Computed values

Within PBEsol, hexagonal BN (remark: doubtful: it includes the strain energy of another functional's geometry) is found to have a ΔE (vs. P-6m2 phase) of 1.34 meV per atom.
AlN was studied in rVV10, where its ΔE (vs. P-6m2 phase) equals -441.7 meV per atom.
Within r2SCAN, GaTe (No. 216) (remark: doubtful: it includes the strain energy of another functional's geometry) is found to have a ΔE (vs. P-6m2 phase) of 394.4 meV per atom.
GaS (No. 186) was studied in LDA (VWN) (remark: doubtful: it includes the strain energy of another functional's geometry), where its ΔE (vs. P-6m2 phase) equals 0.06 meV per atom.